Calculated properties

zinc-blende CuBr by r2SCAN meta-GGA → formation energy from the elements -0.3 eV/atom [lab value: formation enthalpy -105 kJ/mol (cubic)]
PbBaBr₃Cl (Pmn2₁) by r2SCAN meta-GGA → formation energy from the elements -1.9 eV/atom
LiSr2Mg7P2 (P4/nmm) by GGA-PBEsol → formation energy from the elements -0.4 eV/atom
FeLaBaO₄ (I4mm) by r2SCAN meta-GGA → formation energy from the elements -2.8 eV/atom